r2SCAN run on LaSnBO5 (P3_1) finished: lattice thermal conductivity along a at 300 K by the Boltzmann equation in r2SCAN = 1.35 W/(m K), lattice thermal conductivity along b at 300 K by the Boltzmann equation in r2SCAN = 1.35 W/(m K), lattice thermal conductivity along c at 300 K by the Boltzmann equation in r2SCAN = 2.46 W/(m K), free path beyond which half of the heat is carried at 300 K by the Boltzmann equation in r2SCAN = 14.9 nm, mean lattice thermal conductivity with one isotope of each element at 300 K by the Boltzmann equation in r2SCAN = 1.73 W/(m K), share of the heat-carrying phonons' scattering that is by four-phonon collisions at 300 K by the Boltzmann equation in r2SCAN = 14.8 %
r2SCAN run on GaGeO3 (P-31m) finished: lattice thermal conductivity along a at 300 K by the Boltzmann equation in r2SCAN = 29.98 W/(m K), lattice thermal conductivity along b at 300 K by the Boltzmann equation in r2SCAN = 29.98 W/(m K), lattice thermal conductivity along c at 300 K by the Boltzmann equation in r2SCAN = 20.09 W/(m K), free path beyond which half of the heat is carried at 300 K by the Boltzmann equation in r2SCAN = 185.7 nm, mean lattice thermal conductivity with one isotope of each element at 300 K by the Boltzmann equation in r2SCAN = 27.21 W/(m K), share of the heat-carrying phonons' scattering that is by four-phonon collisions at 300 K by the Boltzmann equation in r2SCAN = 3.1 %
r2SCAN run on BiWSbO6 (C2) finished: lattice thermal conductivity along a at 300 K by the Boltzmann equation in r2SCAN = 1.59 W/(m K), lattice thermal conductivity along b at 300 K by the Boltzmann equation in r2SCAN = 3.02 W/(m K), lattice thermal conductivity along c at 300 K by the Boltzmann equation in r2SCAN = 3.70 W/(m K), free path beyond which half of the heat is carried at 300 K by the Boltzmann equation in r2SCAN = 5.4 nm, mean lattice thermal conductivity with one isotope of each element at 300 K by the Boltzmann equation in r2SCAN = 2.77 W/(m K), share of the heat-carrying phonons' scattering that is by four-phonon collisions at 300 K by the Boltzmann equation in r2SCAN = 11.4 %